According to r2SCAN, As2GeHf3Ru3 (P-62m, #189) has a quadrupole coupling size (Ru) of 54.2 MHz, a highest NQR line (Ru) of 16.2 MHz, a field gradient Vzz (Ge) of -7.95 ×10²¹ V/m², a field gradient's asymmetry (Ge) of 0.00, a quadrupole coupling size (Ge) of 37.7 MHz and a highest NQR line (Ge) of 6.28 MHz.
According to r2SCAN+rVV10, Br6NaRbTh (P-31c, #163) has a quadrupole coupling size (Na) of 0.024 MHz, a highest NQR line (Na) of 0.012 MHz, a field gradient Vzz (Th) of -2.45 ×10²¹ V/m², a field gradient's asymmetry (Th) of 0.00, a quadrupole coupling size (Th) of 184 MHz and a highest NQR line (Th) of 55.2 MHz.
At the r2SCAN level, As2KPZn4 (P4/mmm, #123) shows a quadrupole coupling size (Zn) of 14.4 MHz, a highest NQR line (Zn) of 4.11 MHz, a field gradient Vzz (As) of 0.156 ×10²¹ V/m², a field gradient's asymmetry (As) of 0.00, a quadrupole coupling size (As) of 1.17 MHz and a highest NQR line (As) of 0.587 MHz.
At the r2SCAN+U level, Sr3CoMn2O9 (C2/m) shows a quadrupole coupling size (Mn) of 4.21 MHz and a highest NQR line (Mn) of 1.25 MHz.